Calculated properties

Compound; Space group; System; Method; Remark; Result
Al1 C2 Nb2 Ti1; No. 194; at the lattice parameters of HfNb2AlC2; r²SCAN; -; electronic density of states near the Fermi level (within about 0.4 eV) 0.326 states/eV per atom
Ga3 Ge1 Ni4; No. 146; -; MACE-MPA-0 (machine-learned potential); -; formation energy from the elements -0.38 eV/atom
C8H5ClN4; No. 2; (001)-plane biaxial strain: +1%; r²SCAN; -; theoretical energy band gap 3.01 eV
Bi1 Br1 Po1; No. 156; +3% [11-20] uniaxial strain, lateral dimensions fixed; r2SCAN+D3(BJ); -; "photon energy at which the absorption coefficient reaches 10 μm⁻¹ 1.869 eV; reflectivity at 589 nm 41.17 %; real refractive index (589 nm) 4.442; extinction coefficient κ (λ = 589 nm) 0.766; real refractive index (193 nm) 0.619; extinction coefficient κ (λ = 193 nm) 1.172"
MgHg2Se3; P-3m1; -; LAK; doubtful: it includes the strain energy of another functional's geometry; formation energy from the elements -0.27 eV/atom
Ba3 O7 V2; No. 139; -; PET-OMat-S (machine-learned potential); -; "second-order elastic constant C44 32.90 GPa; isotropic Poisson ratio (VRH) 0.287; polycrystalline longitudinal sound velocity 5.260 km/s; transverse elastic wave velocity in the polycrystal 2.875 km/s; ΘD (elastic) 390.3 K"
Co3 Cu2 Ni1; No. 99; +1% equibiaxial strain in (001), other strain components zero; SCAN+rVV10; -; "electronic density of states near the Fermi level (within about 0.2 eV) 0.630 states/eV per atom; spin polarization near EF -55.53 %; largest atomic spin magnetic moment 1.912 μB"
Ge1 Mo2 Ni2 Si3; No. 99; -; r²SCAN; -; volume per atom 12.9 Å³ per atom